r2SCAN predicts that Hf14Os20Ga11 (space group I4/m, tetragonal) has a net magnetization of 0.00 μB per atom.
r2SCAN gives Cr2IrPt (space group Cmcm) a V/N of 13.9 A^3/atom.
r2SCAN gives CoNi2 (space group P-3m1, trigonal) a largest local moment of 1.96 Bohr magnetons, a saturation magnetization of 1.20 T, a magnitude of the spin polarization at the Fermi level of 73 % and an E(lowest non-FM order) − E(FM) of 14 meV per magnetic atom.
r2SCAN predicts that a (010)-oriented surface of Nb2GaN (space group Cmcm, orthorhombic) has a surface energy per unit area of 1.27 J m⁻².